DFT results

| formula | symmetry | system | theory | remark | result |
|---|---|---|---|---|---|
| elementary step PF* → F* + P* on the Si-terminated (011) facet of PtSi (indexed in the cell with b < a < c) | - | - | harmonic transition-state theory on optB88-vdW//rev-vdW-DF2 | the same calculation in rev-vdW-DF2 missed its lab check on barriers | decadic logarithm of the forward rate coefficient in s⁻¹ at 200 °C 8.8; decadic logarithm of the forward rate coefficient in s⁻¹ at 300 °C 9.4; decadic logarithm of the forward rate coefficient in s⁻¹ at 400 °C 9.8; log10 of the reverse rate constant in s⁻¹ at 300 °C, per site at unit coverages -1.6 |
| cubic CoSi | No. 198 | silicon atoms randomly occupying cobalt lattice sites, Co-site fraction 6%, overall site fraction 3.1/100 | r²SCAN on PBEsol geometries | - | DOS at EF 0.37 states/(eV atom) |
| amorphous Al2O3 surface with an OH density of 7.2 nm⁻² | - | reaction [C11H19O2]* + Mo(CO)6 → [C11H19O2]Mo(CO)5* + CO at a full inhibitor layer of 2,2,6,6-tetramethyl-3,5-heptanedione (enol) (bound by Hthd + OH* → C11H19O2* + H2O; 1.8 per nm²), 1.11 nm² surface unit cell, gas-phase pressure of 10 Pa | transition-state theory on optB88-vdW//r²SCAN+rVV10 | not checked against measurements; one patch of a glass that a learned potential made; the slab has a lower form; with estimated vibrations | kB T² d ln k/dT for the reaction from the adsorbed state at 250 °C 1.92 eV; decadic logarithm of the rate coefficient in s⁻¹ for reaction out of the adsorbed state at 250 °C -6.3; log10 of the back-reaction rate constant in s⁻¹ at 250 °C 6.7; log10 of the reaction probability per surface collision at 250 °C -18.6 |
| free-standing (101) slab of polar orthorhombic (Pca21) ZrO2 with 12 cation layers | - | 1 O²⁻ relocated to the positive face from the negative face for every 74 Å², 1 by 2 surface cell, polar direction parallel to c | r²SCAN on r²SCAN+rVV10 geometries | not checked against measurements | surface energy (mean of both faces) 1.72 J m-2; energy above the bulk monoclinic (P21/c) polymorph 382.2 meV per cation; E(parent bulk) − E(monoclinic P21/c bulk) 50.0 meV per cation; E_vac at the face with positive polarisation charge referenced to E_vac at the face with negative polarisation charge 0.59 eV |
| wz-AlN:Li,Ti with 2.08% Li and 4.17% Ti as percentages of all cation sites | - | 0 GPa, Al45Ti2LiN48 quasirandom supercell, single configuration | DFT (LDA) | - | ε⊥(0) relative to c at fixed strain 8.51; static dielectric constant parallel to c at constant strain, ε∥^S 10.38 |
| (010) 180° domain wall in orthorhombic Pca21 Hf0.125Zr0.875O2 | - | wall type with switched tetragonal distortion and zero relative shift of the polar layers, equivalent locally to Pbca, one random distribution of the cations, 168 sites in the model | r²SCAN+rVV10 | - | monodomain lattice parameter a 5.265 Å; lattice constant b (of a single domain) 5.056 Å; lattice parameter c of a single domain 5.078 Å |
| clean RuAl(110) | - | N atom (bonded to H and 2 C, and to Ru of the surface) of intact adsorbed HNMe2, at a coverage of 1.00/nm² | r²SCAN+rVV10 | - | N–H bond length 1.02 Å; N–C bond length 1.48 Å; nitrogen–ruthenium bond distance to the surface 2.25 Å; height z (z = 0 at the top heavy atom of the adsorbate-free surface) 2.4 Å |
| the reaction Mo(OH)Cl4* → MoCl4* + OH* on Mo(111) | - | - | r²SCAN+rVV10//rev-vdW-DF2 | the same calculation in rev-vdW-DF2 missed its lab check; the path may rise further; only an estimate, as no saddle converged; further bonds break past the saddle; the top lies below the separated reactants or products | Ea from the adsorbed reactant 0.00 eV |